We ran harmonic phonons in HSE06 (as a correction to r2SCAN's) on tetragonal chalcocite (copper(I) sulfide) (element: Cu) and found that its HSE06 frequency of the softest zone-centre optic mode (negative when imaginary) is 39 1/cm, its highest zone-centre mode wavenumber from HSE06 neglecting LO/TO splitting is 312 1/cm, its HSE06-calculated lowest vibrational frequency among modes that double the unit cell (negative for an unstable mode) is 30 1/cm, its HSE06 most negative phonon frequency (0 if no imaginary modes) is 0 1/cm, its HSE06 maximum phonon frequency ω$_{max}$ is 325 1/cm and its mean phonon wavenumber at the HSE06 level is 159 1/cm.